{"formula": "baddeleyite-type HfO2", "case": "Ti-Si pair (Ti_Hf–Si_Hf), charge -1, spin 1/2, about C1 symmetry, nucleus: O with 1 Ti at 2.01 Å and 2 Hf at 2.06 to 2.10 Å, 2.01 Å from the atom with the most spin", "xc": "r²SCAN on HSE06 geometries", "nuclear quadrupole coupling constant of ¹⁷O [MHz]": -1.06, "integrated spin magnetization in the atom's Voronoi volume [electrons]": 0.010}